compound	case	method	remark	result
α-cristobalite SiO$_2$ (101) with silanol number α$_{OH}$ = 4.9 nm⁻² (single silanols)	Hf atom (in C9H24HfN3; bonded to 3 N, and to 2 O of the surface) of the adsorbed product of the step O-H* + Hf(NEtMe)4 → O-Hf(NEtMe)3* + HNEtMe, adsorbed at an areal density of 0.61/nm²	r²SCAN ΔSCF on r²SCAN+rVV10 geometries	its lab check passed, but had no case like this; its calibration, in a metal, may not carry over; the product may have lower forms; less sure for a transition metal in a compound	core-level Hf 4f7/2 binding energy (from the vacuum level of the adsorbate-free surface, calibrated to one measured line) 20.91 eV
low-density a-InGaZnO$_4$ model with ρ = 5.24 g·cm⁻³	Ga atom (bonded to 4 O; 3.67 Å from the defect) at an O vacancy holding one H (charge -1; as H on metal; the missing O was bonded to 1 Ga and 2 Zn; nearest metals Zn at 1.3 Å, Zn at 1.6 Å, Ga at 1.7 Å, In at 3.1 Å and Zn at 3.5 Å)	DFT-r2SCAN	such values missed their lab check; a learned potential made the glass; metals trap two of the electrons, and in HSE06 such forms are almost never as stable as charge +1; the sign means little, as η is near 1	quadrupole coupling C_Q of ⁷¹Ga 14.0 MHz; field-gradient asymmetry η 0.91
gaseous Ti(O)H	name: hydridooxotitanium	CCSD(T)//ωB97X-D3(BJ)	not checked against measurements	vertical ionization energy 7.80 eV; adiabatic ionization energy 7.48 eV; vertical electron affinity 1.07 eV; adiabatic electron affinity 1.17 eV; anion vertical detachment energy 1.17 eV
hydroxylated wurtzite ZnO(0001) (5.6 bridging OH/nm²)	surface O atom (bonded to H and Zn, and to Al of the adsorbate; donating an H bond to O; 0.6 Å above the adsorbate-free surface's top heavy atom; one of 2 alike) beside reacted AlMe2Cl (split into C2H6Al (on O) and Cl (on Zn)), adsorbed at an areal density of 0.92/nm²	r²SCAN on r²SCAN+rVV10 geometries	the slab has an unscreened polarization field; other products may be lower	Bader charge of O (ground state) -1.46 e; Bader charge of O (with the core hole, counting its charge) -0.94 e; range of the initial-state O 1s shifts over the like atoms (highest less lowest) 0.13 eV